{"compound": "O₆S₂TeY₆", "space_group": "P3̄1m", "method": "PBEsol+SOC", "calculated band gap Eg [eV]": 1.8}